- Hf3MoS4Se2Te2 [Cm, monoclinic]: MS1 (remark: doubtful: it includes the strain energy of another functional's geometry) energy of mixing from Hf2S2TeSe and Mo2S2TeSe in the Imm2 structure 107.6 meV/atom